Calculated properties

| compound | space group | theory | result |
|---|---|---|---|
| Mg2RhSn | P63/mmc | DFT (r2SCAN) | Rh 4d partial density of states at the Fermi level per eV per Rh atom 0.37; Sn 5s partial density of states at the Fermi level per eV per Sn atom 0.037; Sn 5p partial density of states at the Fermi level per eV per Sn atom 0.51 |
| LaCo₂Zn₉ | I4₁/amd | DFT (r2SCAN) | La 5d partial density of states at the Fermi level per eV per La atom 0.87; La 4f partial density of states at the Fermi level per eV per La atom 0.099; Co 3d partial density of states at the Fermi level per eV per Co atom 1.10; Zn 3d partial density of states at the Fermi level per eV per Zn atom 0.010 |